Calculated properties

Compound & Case & Method & Remark & Initial-state component of the F 1s binding energy shift with respect to F bound to Mo in gaseous MoF$_{6}$ [eV] \\
\hline
bare monoclinic HfO2(-111) & F atom (bonded to Mo; F-Mo 1.82 Å; one of 2 alike) of intact adsorbed MoF6, coverage 0.76 per nm² & r²SCAN ΔSCF on r²SCAN+rVV10 geometries & not checked against measurements; at best metastable, as a reacted form is lower & -0.44 \\